With DD-PBE0 on HSE06 geometries, we obtain for Ta at the Zr position neighboring Al at the Zr position in monoclinic zirconia (charge +1, spin 1/2, about C1 symmetry, nucleus: Ta with 7 O at 1.95 to 2.26 Å, part of the defect, 4.04 Å from the atom with the most spin) (remark: transition-metal guests' couplings missed their lab check; a lower, rearranged state exists; the isotropic part lacks core polarization) an axial ¹⁸¹Ta hyperfine coupling b (A∥ = a + 2b) of 0.27 MHz.
With PBEsol on HSE06 geometries, we obtain for Ta at the Hf position neighboring Al at the Zr position in HZO (#7) (polar orthorhombic phase, Hf and Zr in alternate (001) planes, charge -1, spin 1/2, about C1 symmetry, nucleus: Ta with 7 O at 2.01 to 2.29 Å, part of the defect and with the most spin) (remark: transition-metal guests' couplings missed their lab check; the orbital term is left out, and may be large; the isotropic part lacks core polarization) an axial ¹⁸¹Ta hyperfine coupling b (A∥ = a + 2b) of -62.8 MHz.